Simulation summary

IrO2 (space group P4_2/mnm), -1.2% (001) biaxial strain / LDA / electronic density of states near the Fermi level (within about 0.2 eV) 0.452 states/eV per atom
Ti2Li (space group I4/mmm) / PBEsol / electronic density of states near the Fermi level (within about 0.2 eV) 0.780 states/eV per atom / ⟨vF⟩ 2.992 10⁵ m/s / isotropically averaged Drude plasma energy 3.599 eV / ab-plane unscreened plasma frequency 3.526 eV / Drude plasma frequency for light polarized along c 3.739 eV / ⟨ρλ⟩ (orientational average) 14.33 10⁻¹⁶ Ω m²